Calculated properties

Calculations on the intermediate in the aqueous cleavage of the Ge-Ge bond of Ge(GeH3)(OH)2-GeH3 (a cluster model of germanium) by water (2 further explicit waters, in pure water, direct path with no adduct; at this point: with the bond broken and a new group on the center) with ωB97M-V/SMD//B3LYP-D4 yield an IAO-derived charge of the germanium center of 1.35 e and an IAO charge on the leaving Ge of -0.34 e.